Calculated properties

HSE12s gives TiV2W (Immm) an average DOS within approximately ±0.2 eV of the Fermi level of 1.065 states/eV per atom and an average Fermi velocity of 3.640 10⁵ m/s. HISS predicts that Co2FeNi5 (Cmmm) has an average DOS within approximately ±0.2 eV of the Fermi level of 0.280 states/eV per atom, a degree of spin polarisation around EF of -29.57 % and a maximum spin magnetic moment on a single atom of 3.328 μ_B. r²SCAN predicts that MgOSc2Ti (P4/mmm) (lattice parameters set to MgSc2ZrO values) has an average DOS within approximately ±0.2 eV of the Fermi level of 0.801 states/eV per atom. HSE06 predicts that Co4Pd3Ni3 (P3m1) (+2% uniaxial strain along [11-20], other dimensions held) has an average DOS within approximately ±0.2 eV of the Fermi level of 0.303 states/eV per atom, a degree of spin polarisation around EF of -27.53 % and a maximum spin magnetic moment on a single atom of 2.395 μ_B. LAK predicts that hexagonal chromium heminitride (uniaxial strain ∥ [1-100]: +3%, transverse dimensions constant) has an average DOS within approximately ±0.2 eV of the Fermi level of 0.983 states/eV per atom. GGA-PBEsol gives Pd3Ti2 (Cmcm) an average DOS within approximately ±0.2 eV of the Fermi level of 0.810 states/eV per atom. r²SCAN gives Hf4MgC2As (P-6m2) (+1.6% uniaxial strain along [0001]) an average DOS within approximately ±0.2 eV of the Fermi level of 0.511 states/eV per atom, an E_strained − E_unstrained of 2.584 meV per atom and an applied uniaxial stress (σ > 0 for tension) of 2.991 GPa. GAM predicts that Co3Ge (Fm-3m) has an average DOS within approximately ±0.2 eV of the Fermi level of 1.191 states/eV per atom, an average Fermi velocity of 2.212 10⁵ m/s, a degree of spin polarisation around EF of -71.68 % and a maximum spin magnetic moment on a single atom of 1.837 μ_B. GGA-PBEsol predicts that Cu7Si2 (P-3m1) (12 GPa) has an average DOS within approximately ±0.2 eV of the Fermi level of 0.228 states/eV per atom. r²SCAN predicts that CoGaGeSc2 (C2/m) (lattice parameters set to Sc2CoSiGe values) has an average DOS within approximately ±0.2 eV of the Fermi level of 0.616 states/eV per atom. LAK gives Cu3LaSb2 (P-3m1) an average DOS within approximately ±0.2 eV of the Fermi level of 0.097 states/eV per atom. MS-PBEl predicts that Hf3Ge2 (P4/mbm) (at 7.5 GPa) has an average DOS within approximately ±0.2 eV of the Fermi level of 0.669 states/eV per atom. r²SCAN predicts that NbMo3CN3 (P3m1) has an average DOS within approximately ±0.2 eV of the Fermi level of 0.322 states/eV per atom. optB86b-vdW gives Ga2Mg3Pd4 (P-3m1) ((0001)-plane biaxial strain: +2.4%) an average DOS within approximately ±0.2 eV of the Fermi level of 0.370 states/eV per atom. rMS-RPBEl gives F6PtTa (Fm-3m) an average DOS within approximately ±0.2 eV of the Fermi level of 0.989 states/eV per atom. PBEsol+SOC gives FeCd2Al3Ga3 (P-62m) an average DOS within approximately ±0.2 eV of the Fermi level of 0.517 states/eV per atom, a maximum spin magnetic moment on a single atom of 0.457 μ_B and a maximum magnitude of the site-projected orbital moment of 0.013 μ_B.